Relaxed structures from a DFT study of C on O's site in HfO2 (Pca21)

They can include metastable forms and reference structures, such as a clean host or a free molecule. Learned potentials proposed many of the starting structures, and made any amorphous part.

A periodic cell (CHf48O95, charge +6), relaxed in HSE06:
144
Lattice="-5.2461 -10.0602 5.0588 -5.2461 5.0301 -10.1176 5.2461 -5.0301 -10.1176" pbc="T T T"
Hf -0.141 -1.162 -17.746
O -1.417 -4.785 -16.456
O -1.42 0.185 -16.445
O -0.659 -2.217 -15.905
Hf -2.398 -6.228 -15.184
Hf 0.225 -3.931 -15.176
Hf -2.011 -1.147 -15.034
O -3.841 -5.26 -13.893
O -1.22 -4.833 -13.924
O -1.194 0.229 -13.834
O -4.492 -2.8 -13.522
O -4.547 -7.908 -13.366
O -1.883 -7.205 -13.358
O 0.721 -2.885 -13.369
O -1.861 -2.156 -13.306
Hf -2.791 -8.882 -12.637
Hf -5.415 -6.282 -12.57
Hf -0.17 -6.189 -12.618
Hf -2.785 -3.864 -12.636
Hf 2.466 -3.867 -12.644
Hf -0.072 -1.206 -12.555
Hf -2.541 1.456 -12.303
O -3.974 -0.112 -11.663
O -4.047 -10.244 -11.368
O -1.429 -9.847 -11.353
O -4.047 -5.201 -11.384
O 3.862 -4.855 -11.387
O -1.423 -4.823 -11.416
O 1.233 -5.222 -11.303
O -1.331 0.126 -11.331
O -3.38 -7.844 -10.884
O -6.055 -7.268 -10.872
O -3.425 -2.8 -10.934
O 1.922 -2.844 -10.865
O -0.717 -7.147 -10.775
O -6.033 -2.221 -10.782
O -0.7 -2.19 -10.819
O -3.374 2.223 -10.665
Hf -2.509 -6.162 -10.186
Hf -5.114 1.155 -10.159
Hf -2.469 -11.254 -10.111
Hf 0.123 -8.88 -10.103
Hf -5.03 -8.846 -10.096
Hf 2.791 -6.191 -10.06
Hf -5.103 -3.893 -10.08
Hf 0.192 -3.813 -10.111
Hf -2.464 -1.194 -10.14
O -3.895 -0.203 -8.967
O -6.503 -4.822 -8.856
O -1.29 -4.777 -8.945
O 4.022 -4.838 -8.862
O -6.517 0.199 -8.884
O -1.242 0.235 -8.873
O -3.853 -10.262 -8.836
O -1.243 -9.863 -8.82
O -3.853 -5.208 -8.849
O 1.371 -5.222 -8.634
O -1.947 -7.199 -8.363
O -7.109 -7.141 -8.387
O 0.733 -2.817 -8.352
O -1.939 -2.159 -8.361
O -1.908 -12.239 -8.29
O -4.51 -7.866 -8.325
O 0.696 -7.88 -8.275
O 3.316 -7.197 -8.274
O -4.546 -2.866 -8.307
O -7.195 -2.145 -8.275
O -4.592 2.145 -8.315
Hf -0.346 -6.176 -7.857
Hf 2.482 -8.949 -7.703
Hf -0.199 -1.128 -7.654
Hf -0.179 -11.253 -7.595
Hf -2.81 -8.907 -7.598
Hf -5.401 -6.149 -7.603
Hf -8.044 -3.861 -7.58
Hf -2.807 -3.82 -7.571
Hf 2.483 -3.742 -7.574
Hf -5.434 -1.173 -7.622
Hf -2.817 1.196 -7.639
O -1.327 -4.952 -6.371
O -4.013 -0.218 -6.372
O -3.981 -10.218 -6.3
O 1.269 -10.187 -6.318
O -1.393 -9.826 -6.28
O -9.251 -5.231 -6.308
O -4.031 -5.221 -6.281
O -6.613 -4.83 -6.307
O -1.418 0.236 -6.346
O -6.119 -7.355 -5.972
O -0.784 -2.122 -5.923
O -3.255 -7.835 -5.794
O -0.366 -7.181 -5.75
O 1.767 -3.02 -5.763
O -8.564 -2.865 -5.767
O -3.304 -2.878 -5.781
O -5.919 -2.132 -5.778
O -3.331 2.151 -5.793
O -0.683 -12.172 -5.748
O 1.782 -7.611 -5.748
C 0.827 -6.783 -5.537
O 1.14 -5.583 -5.256
Hf 0.175 -13.895 -5.059
Hf -2.473 -11.244 -5.063
Hf -2.467 -1.129 -5.118
Hf -5.043 -8.862 -5.036
Hf -7.671 -6.113 -4.995
Hf -2.514 -6.141 -4.975
Hf -5.054 -3.811 -5.03
Hf 0.114 -9.205 -4.933
Hf -0.077 -3.553 -4.813
O -3.845 -10.226 -3.8
O -9.09 -5.209 -3.785
O -3.779 -5.167 -3.753
O -1.078 -5.013 -3.767
O -6.423 -4.836 -3.773
O -3.828 -0.223 -3.779
O -1.245 0.124 -3.787
O -1.228 -9.972 -3.723
O -1.648 -2.414 -3.509
O -1.919 -12.238 -3.269
O -4.529 -7.834 -3.297
O -1.888 -7.312 -3.309
O -7.158 -7.169 -3.235
O 0.879 -2.917 -3.159
O -4.47 -2.817 -3.219
Hf -2.832 -8.916 -2.489
Hf -5.426 -6.206 -2.466
Hf -0.147 -1.148 -2.489
Hf -0.241 -6.357 -2.37
Hf -2.788 -3.823 -2.448
O -4.062 -10.29 -1.265
O -1.433 -9.902 -1.241
O -4.046 -5.197 -1.245
O -1.431 -4.909 -1.248
O -0.784 -2.207 -0.775
O -3.385 -7.906 -0.741
O -5.957 -7.181 -0.687
O -3.341 -2.85 -0.692
Hf -2.51 -11.254 -0.008
Hf -5.116 -8.905 0.01
Hf -2.539 -6.235 0.024
O -3.872 -10.277 1.269
O -3.889 -5.23 1.262
O -4.549 -7.908 1.817

A periodic cell (CHf48O95, charge +4), relaxed in HSE06:
144
Lattice="-5.2461 -10.0602 5.0588 -5.2461 5.0301 -10.1176 5.2461 -5.0301 -10.1176" pbc="T T T"
Hf -0.171 -1.178 -17.724
O -1.425 -4.803 -16.441
O -1.483 0.139 -16.433
O -0.714 -2.242 -15.903
Hf -2.414 -6.223 -15.177
Hf 0.212 -3.921 -15.177
Hf -2.145 -1.199 -15.009
O -3.832 -5.247 -13.908
O -1.208 -4.845 -13.911
O -1.23 0.208 -13.835
O -4.54 -7.893 -13.377
O -1.893 -7.209 -13.356
O 0.723 -2.879 -13.372
O -4.524 -2.904 -13.342
O -1.868 -2.18 -13.279
Hf -2.803 -8.878 -12.629
Hf -5.408 -6.239 -12.614
Hf -0.162 -6.205 -12.622
Hf -2.787 -3.892 -12.61
Hf 2.468 -3.861 -12.643
Hf -0.085 -1.202 -12.569
Hf -2.553 1.432 -12.324
O -3.96 -0.135 -11.644
O -4.075 -10.245 -11.367
O -1.431 -9.868 -11.373
O -4.036 -5.233 -11.375
O -1.403 -4.851 -11.391
O 3.867 -4.859 -11.394
O 1.236 -5.223 -11.333
O -1.328 0.131 -11.327
O -3.372 -7.872 -10.851
O -6.045 -7.275 -10.902
O 1.934 -2.851 -10.856
O -0.715 -7.183 -10.797
O -3.345 -2.863 -10.843
O -5.974 -2.185 -10.82
O -0.676 -2.182 -10.806
O -3.361 2.208 -10.671
Hf -5.113 1.146 -10.153
Hf -2.465 -11.25 -10.11
Hf -5.067 -8.866 -10.094
Hf 0.151 -8.896 -10.126
Hf -2.482 -6.188 -10.142
Hf 2.797 -6.203 -10.088
Hf -5.086 -3.874 -10.1
Hf 0.191 -3.836 -10.105
Hf -2.45 -1.202 -10.126
O -3.883 -0.202 -8.956
O -3.854 -5.214 -8.852
O -6.495 -4.83 -8.877
O -1.27 -4.774 -8.906
O 4.036 -4.833 -8.859
O -6.503 0.201 -8.86
O -1.236 0.226 -8.867
O -3.854 -10.26 -8.84
O -1.23 -9.866 -8.841
O 1.402 -5.201 -8.718
O -7.12 -7.15 -8.398
O -1.906 -12.228 -8.292
O -4.533 -7.879 -8.326
O 0.708 -7.906 -8.342
O -1.95 -7.195 -8.318
O 3.32 -7.199 -8.308
O -4.546 -2.869 -8.302
O 0.73 -2.828 -8.334
O -7.175 -2.164 -8.298
O -1.933 -2.144 -8.324
O -4.586 2.147 -8.304
Hf -0.242 -6.203 -7.795
Hf 2.462 -8.911 -7.661
Hf -0.166 -11.237 -7.592
Hf -2.797 -8.894 -7.601
Hf -5.4 -6.153 -7.618
Hf -8.042 -3.866 -7.597
Hf -2.784 -3.838 -7.582
Hf 2.494 -3.756 -7.598
Hf -5.43 -1.178 -7.611
Hf -0.185 -1.136 -7.642
Hf -2.815 1.191 -7.636
O -4.015 -0.209 -6.368
O -3.981 -10.228 -6.308
O 1.256 -10.168 -6.314
O -1.381 -9.822 -6.3
O -9.246 -5.232 -6.315
O -4.018 -5.225 -6.308
O -1.329 -4.863 -6.33
O -6.613 -4.836 -6.324
O -1.413 0.238 -6.343
O -6.108 -7.345 -5.968
C 0.733 -6.504 -5.853
O -0.739 -2.102 -5.873
O -0.682 -12.192 -5.769
O -3.287 -7.85 -5.784
O 1.703 -7.576 -5.784
O 1.789 -3.019 -5.784
O -8.562 -2.861 -5.785
O -3.301 -2.871 -5.781
O -5.925 -2.141 -5.777
O -3.338 2.162 -5.794
O -0.517 -7.158 -5.655
Hf 0.181 -13.902 -5.063
Hf -2.451 -11.228 -5.078
Hf -2.456 -1.135 -5.107
Hf 0.146 -9.057 -4.96
Hf -5.043 -8.872 -5.04
Hf -2.48 -6.151 -5.03
Hf -7.678 -6.117 -5.004
Hf -5.049 -3.825 -5.049
O 1.056 -5.616 -4.808
Hf -0.041 -3.618 -4.847
O -3.837 -10.234 -3.806
O -1.22 -9.925 -3.763
O -9.09 -5.211 -3.781
O -3.82 -5.206 -3.786
O -6.438 -4.834 -3.79
O -3.821 -0.218 -3.785
O -1.232 0.152 -3.79
O -1.217 -4.914 -3.726
O -1.698 -2.346 -3.453
O -1.913 -12.224 -3.278
O -4.546 -7.868 -3.272
O -1.922 -7.26 -3.275
O -7.157 -7.175 -3.245
O 0.857 -2.946 -3.158
O -4.484 -2.838 -3.24
Hf -2.815 -8.906 -2.505
Hf -0.231 -6.313 -2.465
Hf -5.423 -6.206 -2.492
Hf -2.785 -3.859 -2.502
Hf -0.152 -1.161 -2.506
O -4.043 -10.281 -1.271
O -1.418 -9.901 -1.261
O -4.029 -5.217 -1.261
O -1.412 -4.882 -1.238
O -0.742 -2.192 -0.758
O -3.35 -7.912 -0.725
O -5.949 -7.183 -0.693
O -3.327 -2.851 -0.73
Hf -2.496 -11.262 -0.032
Hf -5.1 -8.898 0.003
Hf -2.496 -6.225 0.015
O -3.865 -10.289 1.261
O -3.859 -5.235 1.265
O -4.543 -7.908 1.815

A periodic cell (CHf48O95, charge +3, net moment 1 μB), relaxed in HSE06:
144
Lattice="-5.2461 -10.0602 5.0588 -5.2461 5.0301 -10.1176 5.2461 -5.0301 -10.1176" pbc="T T T"
Hf -0.169 -1.171 -17.743
O -1.427 -4.8 -16.447
O -1.481 0.144 -16.436
O -0.704 -2.25 -15.926
Hf -2.422 -6.222 -15.181
Hf 0.211 -3.926 -15.18
Hf -2.129 -1.219 -15.033
O -3.839 -5.274 -13.898
O -1.221 -4.839 -13.914
O -1.243 0.21 -13.855
O -4.554 -7.911 -13.353
O -1.908 -7.206 -13.359
O 0.719 -2.864 -13.38
O -4.56 -2.954 -13.29
O -1.876 -2.174 -13.284
Hf 2.471 -3.87 -12.656
Hf -2.804 -8.881 -12.63
Hf -5.421 -6.257 -12.594
Hf -0.172 -6.204 -12.629
Hf -2.801 -3.893 -12.604
Hf -0.085 -1.184 -12.568
Hf -2.644 1.381 -12.426
O -3.975 -0.162 -11.64
O -4.076 -10.245 -11.367
O -1.432 -9.865 -11.365
O -4.026 -5.234 -11.366
O 1.24 -5.223 -11.371
O 3.874 -4.856 -11.407
O -1.398 -4.845 -11.387
O -1.346 0.176 -11.347
O 1.933 -2.855 -10.875
O -3.345 -7.878 -10.828
O -5.985 -7.224 -10.83
O -0.707 -7.178 -10.804
O -3.324 -2.867 -10.823
O -5.959 -2.162 -10.825
O -0.678 -2.161 -10.816
O -3.332 2.19 -10.736
Hf -5.104 1.142 -10.162
Hf -2.466 -11.246 -10.106
Hf -5.05 -8.855 -10.089
Hf 0.155 -8.882 -10.109
Hf -2.463 -6.183 -10.115
Hf 2.809 -6.201 -10.117
Hf -5.083 -3.859 -10.11
Hf 0.188 -3.836 -10.13
Hf -2.444 -1.185 -10.134
O -3.878 -0.194 -8.959
O -6.481 -4.809 -8.86
O 4.029 -4.842 -8.869
O -1.262 -4.739 -8.895
O -6.5 0.209 -8.872
O -1.234 0.23 -8.872
O -3.847 -10.244 -8.835
O -1.227 -9.863 -8.83
O -3.85 -5.207 -8.842
O 1.403 -5.22 -8.804
O 0.728 -2.79 -8.386
O -1.907 -12.228 -8.296
O -4.531 -7.876 -8.3
O 0.706 -7.896 -8.308
O -1.915 -7.167 -8.296
O 3.317 -7.195 -8.306
O -7.138 -7.123 -8.328
O -4.547 -2.859 -8.298
O -7.18 -2.152 -8.296
O -1.942 -2.125 -8.315
O -4.574 2.154 -8.328
Hf 2.452 -8.906 -7.662
Hf -0.181 -6.134 -7.744
Hf -0.173 -11.24 -7.582
Hf -2.777 -8.872 -7.587
Hf -5.396 -6.147 -7.596
Hf -8.049 -3.861 -7.591
Hf -2.795 -3.828 -7.587
Hf 2.424 -3.803 -7.572
Hf -5.436 -1.171 -7.616
Hf -0.188 -1.128 -7.638
Hf -2.812 1.191 -7.63
O -4.018 -0.208 -6.373
O -3.986 -10.222 -6.302
O 1.256 -10.195 -6.312
O -1.389 -9.844 -6.285
O -9.252 -5.241 -6.323
O -4.032 -5.204 -6.302
O -1.391 -4.92 -6.333
O -6.626 -4.812 -6.318
O -1.414 0.226 -6.343
O -6.014 -7.247 -5.862
O -0.736 -2.135 -5.857
O -3.266 -7.856 -5.772
C 0.725 -6.58 -5.772
O -8.569 -2.865 -5.776
O -3.304 -2.872 -5.764
O -5.928 -2.131 -5.778
O -3.337 2.163 -5.794
O -0.688 -12.197 -5.749
O 1.708 -7.646 -5.738
O 1.9 -2.924 -5.748
O -0.524 -7.204 -5.58
Hf 0.173 -13.92 -5.067
Hf 0.075 -3.757 -5.1
Hf -2.453 -1.149 -5.088
Hf -2.469 -11.251 -5.044
Hf -5.049 -8.854 -5.041
Hf -7.676 -6.13 -5.023
Hf -2.508 -6.142 -5.012
Hf -5.069 -3.822 -5.044
Hf 0.138 -9.101 -4.943
O 1.059 -5.74 -4.667
O -3.845 -10.218 -3.797
O -9.093 -5.215 -3.786
O -3.846 -5.201 -3.779
O -1.224 -4.853 -3.777
O -6.459 -4.828 -3.786
O -3.836 -0.204 -3.806
O -1.22 0.167 -3.804
O -1.239 -9.932 -3.745
O -4.551 -7.866 -3.251
O -1.848 -2.209 -3.308
O -1.937 -12.227 -3.23
O -7.169 -7.173 -3.238
O -1.951 -7.225 -3.244
O 0.805 -2.996 -3.246
O -4.523 -2.848 -3.231
Hf -2.82 -8.9 -2.497
Hf -0.243 -6.285 -2.517
Hf -5.431 -6.195 -2.494
Hf -2.785 -3.841 -2.511
Hf -0.154 -1.208 -2.543
O -4.044 -10.267 -1.267
O -1.411 -9.878 -1.251
O -4.035 -5.214 -1.255
O -1.409 -4.872 -1.262
O -3.343 -7.908 -0.709
O -5.955 -7.182 -0.694
O -3.321 -2.863 -0.705
O -0.71 -2.191 -0.749
Hf -2.477 -11.225 -0.008
Hf -5.101 -8.89 0.004
Hf -2.488 -6.215 0.002
O -3.862 -10.279 1.264
O -3.858 -5.231 1.267
O -4.548 -7.901 1.822

A periodic cell (CHf48O95, charge +4), relaxed in HSE06:
144
Lattice="-5.2461 -10.0602 5.0588 -5.2461 5.0301 -10.1176 5.2461 -5.0301 -10.1176" pbc="T T T"
Hf -0.143 -1.113 -17.805
O -1.367 0.113 -16.42
C -1.855 -3.219 -16.145
O -3.022 -2.808 -15.791
O -0.902 -2.391 -15.834
Hf -2.573 -6.367 -15.01
Hf 0.417 -3.915 -14.98
Hf -2.501 -0.868 -14.985
O -1.237 -4.844 -14.11
O -3.875 -5.181 -13.913
O -1.215 0.27 -13.87
O -3.866 -0.087 -13.806
O -4.501 -2.794 -13.464
O -4.477 -7.845 -13.439
O -1.888 -2.115 -13.365
O -1.915 -7.207 -13.303
O 0.761 -2.855 -13.281
Hf -2.809 -8.929 -12.629
Hf -5.434 -6.227 -12.631
Hf -0.154 -6.204 -12.625
Hf -2.801 -3.803 -12.65
Hf 2.531 -3.842 -12.561
Hf -0.159 -1.137 -12.584
Hf -2.806 1.276 -12.53
O -1.391 -4.828 -11.459
O -4.051 -10.282 -11.389
O -1.417 -9.873 -11.384
O -4.013 -5.231 -11.41
O 1.234 -5.232 -11.358
O -1.399 0.193 -11.362
O 3.865 -4.847 -11.349
O -4.048 -0.172 -11.33
O -0.695 -7.187 -10.857
O -3.34 -2.85 -10.885
O -5.951 -2.208 -10.851
O -3.318 -7.908 -10.842
O -5.952 -7.221 -10.844
O 1.955 -2.879 -10.783
O -0.69 -2.162 -10.818
O -3.353 2.181 -10.758
Hf 0.116 -8.914 -10.183
Hf -5.077 -3.913 -10.154
Hf -2.429 -11.217 -10.093
Hf -5.037 -8.863 -10.099
Hf -2.443 -6.196 -10.142
Hf 2.776 -6.218 -10.103
Hf 0.182 -3.849 -10.102
Hf -2.457 -1.172 -10.105
Hf -5.096 1.175 -10.067
O -1.221 -9.865 -8.852
O -3.829 -5.234 -8.879
O -6.454 -4.854 -8.874
O -1.221 -4.839 -8.884
O 4.02 -4.819 -8.85
O -3.848 -10.258 -8.846
O 1.4 -5.234 -8.814
O -3.842 -0.2 -8.822
O -1.228 0.206 -8.843
O -6.474 0.153 -8.725
O -4.515 -2.907 -8.365
O -1.89 -12.226 -8.294
O -4.522 -7.885 -8.304
O 0.692 -7.908 -8.328
O -7.171 -7.158 -8.269
O -1.901 -7.19 -8.318
O 3.327 -7.202 -8.293
O 0.709 -2.875 -8.277
O -7.136 -2.201 -8.337
O -1.923 -2.181 -8.315
O -4.571 2.17 -8.263
Hf 2.349 -8.956 -7.886
Hf -0.164 -11.252 -7.594
Hf -2.781 -8.872 -7.583
Hf -5.396 -6.191 -7.588
Hf -0.18 -6.189 -7.592
Hf -8.036 -3.889 -7.624
Hf -2.77 -3.892 -7.605
Hf 2.442 -3.854 -7.567
Hf -5.337 -1.305 -7.634
Hf -0.187 -1.169 -7.599
Hf -2.805 1.185 -7.583
O 1.363 -10.149 -6.377
O -4.004 -10.242 -6.308
O -1.374 -9.878 -6.323
O -9.249 -5.24 -6.33
O -4.017 -5.2 -6.334
O 1.221 -5.248 -6.256
O -1.397 -4.853 -6.319
O -6.613 -4.784 -6.327
O -4.126 -0.154 -6.307
O -1.455 0.174 -6.308
O -3.403 -2.804 -5.851
O -0.673 -12.206 -5.777
O -3.304 -7.888 -5.774
O -5.961 -7.19 -5.783
O -0.617 -7.225 -5.787
O -8.587 -2.904 -5.81
O -0.719 -2.178 -5.778
O -6.04 -1.987 -5.798
O -3.357 2.213 -5.757
O 1.938 -2.914 -5.731
Hf 0.164 -13.927 -5.087
Hf -7.67 -6.174 -5.065
Hf -5.069 -3.837 -5.069
Hf -2.457 -11.23 -5.044
Hf -5.072 -8.877 -5.046
Hf 0.103 -8.946 -5.033
Hf -2.442 -6.213 -5.041
Hf 0.143 -3.83 -5.022
Hf -2.422 -1.221 -5.041
O -3.848 -10.257 -3.793
O -1.222 -9.873 -3.798
O -9.121 -5.225 -3.805
O -3.85 -5.188 -3.843
O -1.217 -4.851 -3.764
O -6.484 -4.814 -3.797
O -1.211 0.183 -3.77
O -3.774 -0.197 -3.73
O -4.539 -7.885 -3.26
O -4.534 -2.838 -3.26
O -1.911 -2.196 -3.254
O -1.913 -12.238 -3.236
O -7.19 -7.181 -3.248
O -1.913 -7.209 -3.241
O 0.705 -2.826 -3.227
Hf -2.815 -8.899 -2.526
Hf -5.429 -6.219 -2.544
Hf -0.176 -6.205 -2.488
Hf -2.793 -3.882 -2.512
Hf -0.167 -1.172 -2.511
O -4.052 -10.271 -1.266
O -1.413 -9.893 -1.279
O -4.05 -5.223 -1.323
O -1.422 -4.859 -1.206
O -3.349 -7.923 -0.734
O -5.966 -7.209 -0.729
O -3.325 -2.909 -0.658
O -0.718 -2.172 -0.691
Hf -2.465 -11.242 0.008
Hf -5.1 -8.906 0.006
Hf -2.452 -6.293 -0.029
O -3.844 -10.256 1.249
O -3.913 -5.319 1.154
O -4.535 -7.909 1.815

A periodic cell (CHf48O95, charge +2), relaxed in HSE06:
144
Lattice="-5.2461 -10.0602 5.0588 -5.2461 5.0301 -10.1176 5.2461 -5.0301 -10.1176" pbc="T T T"
Hf -0.181 -1.133 -17.793
O -1.393 0.151 -16.435
C -1.7 -3.523 -16.112
O -0.836 -2.338 -16.068
O -3.042 -2.95 -15.824
Hf -2.5 -6.292 -15.053
Hf -2.478 -1.032 -15.097
Hf 0.194 -3.861 -14.987
O -3.839 -5.203 -13.893
O -3.834 -0.157 -13.869
O -1.225 0.199 -13.909
O -1.188 -4.964 -13.842
O -4.53 -7.881 -13.381
O -4.496 -2.831 -13.404
O -1.84 -2.2 -13.428
O -1.926 -7.26 -13.338
O 0.739 -2.838 -13.28
Hf -2.817 -8.929 -12.63
Hf -5.424 -6.22 -12.631
Hf -0.145 -6.238 -12.583
Hf -2.768 -3.844 -12.629
Hf 2.491 -3.839 -12.61
Hf -0.161 -1.138 -12.604
Hf -2.802 1.222 -12.597
O -4.071 -10.281 -11.383
O -1.421 -9.883 -11.382
O -4.02 -5.231 -11.387
O 1.221 -5.207 -11.361
O -1.403 -4.835 -11.35
O 3.863 -4.828 -11.383
O -4.039 -0.175 -11.356
O -1.402 0.198 -11.379
O -3.329 -2.846 -10.867
O -3.33 -7.909 -10.828
O -5.956 -7.207 -10.833
O -0.723 -7.209 -10.816
O 1.945 -2.865 -10.792
O -5.947 -2.186 -10.834
O -0.701 -2.154 -10.826
O -3.342 2.179 -10.818
Hf 0.131 -8.922 -10.154
Hf -2.454 -11.239 -10.098
Hf -5.06 -8.876 -10.107
Hf -2.457 -6.206 -10.103
Hf 2.778 -6.183 -10.146
Hf -5.074 -3.889 -10.142
Hf 0.169 -3.842 -10.096
Hf -2.451 -1.162 -10.101
Hf -5.088 1.188 -10.097
O -3.841 -5.219 -8.857
O -6.457 -4.844 -8.862
O 4.013 -4.796 -8.869
O -3.849 -10.253 -8.845
O -1.228 -9.859 -8.849
O 1.396 -5.216 -8.835
O -1.223 -4.831 -8.838
O -3.836 -0.187 -8.83
O -6.465 0.173 -8.758
O -1.216 0.2 -8.847
O 3.322 -7.155 -8.391
O -4.519 -2.878 -8.352
O -1.892 -12.221 -8.296
O -4.538 -7.893 -8.298
O 0.658 -7.881 -8.322
O -7.164 -7.181 -8.29
O -1.929 -7.175 -8.274
O 0.698 -2.861 -8.278
O -7.146 -2.18 -8.312
O -1.925 -2.174 -8.312
O -4.553 2.197 -8.333
Hf 2.394 -8.845 -7.805
Hf -0.15 -11.226 -7.589
Hf -2.782 -8.881 -7.579
Hf -5.404 -6.195 -7.582
Hf -0.176 -6.186 -7.584
Hf -8.036 -3.87 -7.602
Hf -2.776 -3.876 -7.587
Hf 2.443 -3.845 -7.583
Hf -5.346 -1.25 -7.64
Hf -0.194 -1.165 -7.581
Hf -2.843 1.206 -7.547
O 1.342 -10.229 -6.356
O -4.006 -10.238 -6.31
O -1.363 -9.862 -6.323
O -9.259 -5.226 -6.333
O -4.026 -5.195 -6.326
O 1.229 -5.246 -6.288
O -6.627 -4.795 -6.322
O -1.405 -4.847 -6.3
O -4.182 -0.11 -6.305
O -1.468 0.175 -6.313
O -0.672 -12.201 -5.768
O -3.3 -7.887 -5.766
O -5.95 -7.188 -5.774
O -0.599 -7.211 -5.753
O -8.561 -2.888 -5.759
O 1.921 -2.882 -5.757
O -3.396 -2.797 -5.837
O -0.729 -2.174 -5.769
O -6.006 -1.994 -5.801
O -3.366 2.2 -5.744
Hf 0.171 -13.912 -5.077
Hf -7.685 -6.19 -5.061
Hf -5.077 -3.833 -5.064
Hf -2.442 -11.224 -5.048
Hf -5.071 -8.879 -5.04
Hf 0.183 -8.935 -5.042
Hf -2.433 -6.214 -5.035
Hf 0.156 -3.837 -5.038
Hf -2.469 -1.175 -5.032
O -3.833 -10.245 -3.79
O -1.191 -9.864 -3.801
O -9.106 -5.22 -3.809
O -3.837 -5.192 -3.835
O -6.467 -4.841 -3.8
O -1.202 -4.848 -3.763
O -1.211 0.189 -3.788
O -3.806 -0.187 -3.745
O -4.534 -7.881 -3.254
O -4.536 -2.857 -3.27
O -1.919 -2.18 -3.257
O -1.925 -12.213 -3.229
O -7.186 -7.192 -3.243
O -1.91 -7.202 -3.232
O 0.706 -2.848 -3.246
Hf -2.802 -8.892 -2.522
Hf -5.428 -6.213 -2.54
Hf -0.162 -6.215 -2.5
Hf -2.787 -3.872 -2.517
Hf -0.166 -1.17 -2.529
O -4.056 -10.249 -1.263
O -1.413 -9.881 -1.271
O -4.042 -5.222 -1.309
O -1.42 -4.848 -1.218
O -3.336 -7.904 -0.72
O -5.962 -7.208 -0.727
O -3.351 -2.868 -0.708
O -0.719 -2.168 -0.736
Hf -2.461 -11.237 0.007
Hf -5.092 -8.89 0.011
Hf -2.456 -6.248 -0.003
O -3.893 -5.276 1.191
O -3.837 -10.251 1.257
O -4.534 -7.901 1.825
